parallel bilayer of boron phosphide on MoS2 with its upper layer shifted 1/6 of the cell's long diagonal from AbA Ab stacking, sites lettered from the bottom, anions in capitals, strained to a common lattice, AbA Bc is at 1/3 by r2SCAN+rVV10 (remark: not checked against measurements) -> energy relative to AbA Bc stacking 27.75 meV per unit cell, interlayer distance between facing atomic planes 3.560 Å, electrostatic potential offset between vacuum plateaus (top minus bottom) 150.4 mV